First-principles data

hydrogen loss from EtCp on Ru(10-15) (EtCp_ad → cyclo[C(CH2CH3)CCHCHCH]_ad + H_ad) was studied in RPBE//rev-vdW-DF2 (remark: not checked against measurements), where its Δ_rE for separately adsorbed species equals 0.28 eV.